We ran LDA on a neutral missing nitrogen atom (next to 3 Al and 3 Ga) in rhombohedral AlGaSc$_{2}$N$_{4}$ (space group R3m, No. 160) (periodic cell with 32 atoms) and found that its theoretical ε(lowest unoccupied) − ε(highest occupied) is 0.000 eV.
When nitrogen on the sulfur site (next to 3 W) in trigonal MoWS$_{2}$Se$_{2}$ (space group P3m1, No. 156) (1 out of 8) is calculated with GFN1-xTB (tight binding), the theoretical ε(lowest unoccupied) − ε(highest occupied) is 0.000 eV.
When antimony on the titanium site in trigonal Sn$_{2}$TiS$_{6}$ (space group P$\bar{3}$m1, No. 164) (1 out of 4) is calculated with PBE+D3(BJ) (remark: doubtful: the moment doesn't fit the electron count, so bands are partly filled on this k-mesh), the theoretical ε(lowest unoccupied) − ε(highest occupied) is 0.000 eV.
We ran HSE06 on Te substituting for Bi in Li6SbBi (space group R-3m) (under -0.5% of biaxial strain in the (0001) plane ({111} on the underlying cubic axes), 1 in 4) and found that its theoretical ε(lowest unoccupied) − ε(highest occupied) is 0.000 eV.
When Bi substituting for Ge in Sn3Ge2SiN8 (space group Imm2) (1 in 4) is calculated with r2SCAN, the theoretical ε(lowest unoccupied) − ε(highest occupied) is 0.000 eV and the theoretical largest energy gap near the Fermi level is 0.205 eV.
When tin on the indium site (site 3 of 3) in monoclinic Ga$_{4}$In$_{3}$P$_{5}$As$_{2}$ (space group Cm, No. 8) (doped with 16.7% tin) is calculated with rVV10, the theoretical ε(lowest unoccupied) − ε(highest occupied) is 0.000 eV.
We ran HSE06 on nitrogen on the oxygen site in rhombohedral Al$_{6}$O (space group R$\bar{3}$m, No. 166) (1 out of 4) and found that its theoretical ε(lowest unoccupied) − ε(highest occupied) is 0.000 eV.
When tetragonal ordered HgS$_{0.5}$Se$_{0.5}$ (space group P$\bar{4}$m2, No. 115) is calculated with PBEsol, the theoretical ε(lowest unoccupied) − ε(highest occupied) is 0.000 eV.
When antimony on the titanium site in rutile (titanium dioxide) (1 out of 8) is calculated with PBE0, the theoretical ε(lowest unoccupied) − ε(highest occupied) is 0.000 eV.
When a neutral missing germanium atom in hexagonal TiCs$_{2}$Ge$_{3}$O$_{9}$ (space group P6$_{3}$/m, No. 176) (periodic cell with 30 atoms) is calculated with HSE06, the theoretical ε(lowest unoccupied) − ε(highest occupied) is 0.186 eV, the total spin moment m$_{s}$ of the cell is 4 Bohr magnetons and the largest atomic spin magnetic moment is 0.979 Bohr magnetons.
We ran LDA on neutral antisite silicon on the cobalt sublattice (next to 6 Co, 1 Ge and 6 Si) in rhombohedral ordered CoGe$_{0.25}$Si$_{0.75}$ (space group R3, No. 146) (periodic cell with 32 atoms) and found that its theoretical ε(lowest unoccupied) − ε(highest occupied) is 0.000 eV.
We ran LAK on a neutral missing chlorine atom in trigonal Mg$_{2}$PCl (space group P3m1, No. 156) (periodic cell with 36 atoms) and found that its theoretical ε(lowest unoccupied) − ε(highest occupied) is 0.807 eV.
We ran HSEsol on bromine on the selenium site in orthorhombic SiSeS (space group Pban, No. 50) (1 out of 16) and found that its theoretical ε(lowest unoccupied) − ε(highest occupied) is 1.578 eV, its total spin moment m$_{s}$ of the cell is 1 Bohr magnetons and its largest atomic spin magnetic moment is 0.245 Bohr magnetons.
When neutral antisite gallium on the selenium sublattice (site 2 of 2) in trigonal ordered GaSe$_{0.5}$S$_{0.5}$ (space group P3m1, No. 156) (periodic cell with 32 atoms) is calculated with PBE+D4, the theoretical ε(lowest unoccupied) − ε(highest occupied) is 0.000 eV.
When a neutral Mo interstitial in Mo2S3Te (space group P3m1) (24-atom cell) is calculated with LDA (remark: doubtful: the moment doesn't fit the electron count, so bands are partly filled on this k-mesh), the theoretical ε(lowest unoccupied) − ε(highest occupied) is 0.000 eV.
When orthorhombic ordered Si$_{0.5}$Ge$_{0.5}$ (space group Pmma, No. 51) (+3% biaxial epitaxial strain on (010), i.e. {110} referred to the cubic parent cell) is calculated with LDA, the theoretical ε(lowest unoccupied) − ε(highest occupied) is 0.000 eV.
We ran LDA on Sb substituting for Mo (site 1 of 3) in Mo2SSe3 (space group P-6m2) (1 in 12) and found that its theoretical ε(lowest unoccupied) − ε(highest occupied) is 0.000 eV.
We ran GFN1-xTB (tight binding) on a neutral missing germanium atom (next to 2 Ge and 2 Si) in orthorhombic ordered Ge$_{0.75}$Si$_{0.25}$ (space group Imm2, No. 44) (periodic cell with 32 atoms) and found that its theoretical ε(lowest unoccupied) − ε(highest occupied) is 0.000 eV.
When a neutral Sn interstitial in TiSnS3Se (space group P3m1) (24-atom cell) is calculated with PBE+D3(BJ), the theoretical ε(lowest unoccupied) − ε(highest occupied) is 0.000 eV.
When a neutral missing tellurium atom (site 6 of 6) in monoclinic SnGe$_{2}$Sb$_{6}$S$_{3}$Te$_{9}$ (space group Cm, No. 8) (periodic cell with 42 atoms) is calculated with HSE06, the theoretical ε(lowest unoccupied) − ε(highest occupied) is 0.109 eV.
When triclinic V$_{2}$Bi$_{2}$O$_{7}$Cl (space group P1, No. 1) (middle pair) is calculated with PBE0, the theoretical ε(lowest unoccupied) − ε(highest occupied) is 3.763 eV, the total spin moment m$_{s}$ of the cell is 2 Bohr magnetons and the largest atomic spin magnetic moment is 0.719 Bohr magnetons.
We ran rev-vdW-DF2 on bismuth on the molybdenum site in trigonal MoWSe$_{3}$Te (space group P3m1, No. 156) (1 out of 4) and found that its theoretical ε(lowest unoccupied) − ε(highest occupied) is 0.000 eV.
We ran PBE on nitrogen on the oxygen site (site 1 of 2) in tetragonal TaRb$_{3}$O$_{8}$ (space group I$\bar{4}$2m, No. 121) (1 out of 16) and found that its theoretical ε(lowest unoccupied) − ε(highest occupied) is 1.637 eV.
We ran LDA on aluminum on the germanium site (site 4 of 7) in monoclinic ordered Ge$_{0.7}$Si$_{0.3}$ (space group Cm, No. 8) (1 out of 21) and found that its theoretical ε(lowest unoccupied) − ε(highest occupied) is 0.000 eV.